{"compound": "AlZnTi2", "space_group": "No. 123", "system": "Ti_{Al}[0], 32-atom cell, μi = μi(pure element)", "method": "r²SCAN+D3(BJ)", "formation energy [eV]": 1.13}
{"compound": "Ga2ZnRhSc4", "space_group": "No. 166", "system": "V_{Zn}[0], 32-atom cell, μi = μi(pure element)", "method": "HSE06", "remark": "doubtful: it includes the strain energy of another functional's geometry", "formation energy [eV]": 1.35}
{"compound": "Hf8CN7", "space_group": "No. 10", "system": "V_{N}[0] (site 4 of 5), 32-atom cell, μi = μi(pure element)", "method": "r²SCAN+D3(BJ)+SOC", "remark": "doubtful: it includes the strain energy of another functional's geometry", "formation energy [eV]": 3.77}
{"compound": "La6RuPt2Pd", "space_group": "R3", "system": "neutral Pt vacancy (next to 6 La and 1 Ru), 30-atom cell, from the pure elements", "method": "r²SCAN", "formation energy [eV]": 2.53}
{"compound": "CsLiMnTe2", "space_group": "I-4m2", "system": "neutral Li interstitial, 45-atom cell, from the pure elements", "method": "AM05", "remark": "not the ground state; doubtful: it includes the strain energy of another functional's geometry", "formation energy [eV]": -0.08}
{"compound": "UO2", "space_group": "Fm-3m", "system": "neutral O interstitial, 24-atom cell, O-rich", "method": "SCAN+rVV10", "remark": "doubtful: it includes the strain energy of another functional's geometry", "formation energy [eV]": -2.15}
{"compound": "MgBaSiS4", "space_group": "No. 11", "system": "S_{i}[0], 28-atom cell, μi = μi(pure element)", "method": "SevenNet-0 (machine-learned potential)", "formation energy [eV]": 0.51}
{"compound": "Zn4ScLa", "space_group": "No. 216", "system": "V_{Zn}[0], 24-atom cell, μi = μi(pure element)", "method": "rev-vdW-DF2", "remark": "doubtful: it includes the strain energy of another functional's geometry", "formation energy [eV]": 1.25}
{"compound": "TiAl3", "space_group": "R-3m", "system": "neutral Al-on-Ti antisite, 36-atom cell, Ti-rich", "method": "PET-OMat-S (machine-learned potential)", "formation energy [eV]": 0.12}
{"compound": "AgS2", "space_group": "No. 9", "system": "Ag_{S}[0] (site 4 of 4), 36-atom simulation cell, S-rich chemical potentials", "method": "r²SCAN", "formation energy [eV]": 1.68}
{"compound": "Ti6N", "space_group": "No. 162", "system": "V_{N}[0], 28-atom simulation cell, N-rich chemical potentials", "method": "GGA-PBEsol", "formation energy [eV]": 4.23}
{"compound": "LiAcSbH", "space_group": "P3m1", "system": "neutral O interstitial, 32-atom cell, from the pure elements", "method": "r²SCAN", "formation energy [eV]": -3.30}
{"compound": "PtCu3Al", "space_group": "R3m", "system": "neutral Cu vacancy (next to 3 Al, 6 Cu and 3 Pt), 35-atom cell, from the pure elements", "method": "r²SCAN", "formation energy [eV]": 0.98}
{"compound": "CrHgF6", "space_group": "No. 148", "system": "V_{Cr}[0], 32-atom cell, μi = μi(pure element)", "method": "GGA-PBEsol", "formation energy [eV]": 10.43}
{"compound": "ScSb3Se6", "space_group": "No. 1", "system": "Se_{Sb}[0] (site 2 of 3), 30-atom cell, μi = μi(pure element)", "method": "PET-OMat-S+D3(BJ) (machine-learned potential)", "formation energy [eV]": 1.61}
{"compound": "Ca2ZnGa7", "space_group": "P-4m2", "system": "neutral Ca vacancy, 30-atom cell, from the pure elements", "method": "HSE06", "remark": "doubtful: it includes the strain energy of another functional's geometry", "formation energy [eV]": 2.52}